| crystal | space group | theory | arithmetic mean of the Voigt and Reuss shear moduli [GPa] | Young's modulus (Voigt–Reuss–Hill average) [GPa] | elastic stiffness c11 [GPa] | elastic stiffness c12 [GPa] | elastic stiffness c13 [GPa] | elastic stiffness c33 [GPa] |
|---|---|---|---|---|---|---|---|---|
| V$_2$MoGe$_2$ | P4/mbm | PET-OMAD-S (machine-learned potential) | 72.44 | 191.5 | 254.6 | 184.1 | 131.2 | 226.5 |